Calculated properties

Compound & Space group & Method & Remark & Formation energy [eV/atom] \\
\hline
Ni$_2$GeSi & Pmn2$_1$, orthorhombic & PBEsol & doubtful: it includes the strain energy of another functional's geometry & -0.47 \\